{"formula": "Ni₁₂AlSb₃", "sg": "P4/mmm", "xc": "DFT-PBEsol", "average volume per atom [Å³ per atom]": 12.1}
{"formula": "ZnNiO₂", "sg": "Pmmm", "xc": "PET-OMat-S (machine-learned potential)", "average volume per atom [Å³ per atom]": 9.8}
{"formula": "Mg₂HgS₂Te", "sg": "Cmc2₁", "xc": "DFT-PBEsol", "ΔHf [eV per atom]": -0.88}
{"formula": "Sc₄AsTeSeS", "sg": "Imma", "case": "Imma order with 50% unlike pairs", "xc": "AM05", "theoretical bandgap [eV]": 0.00}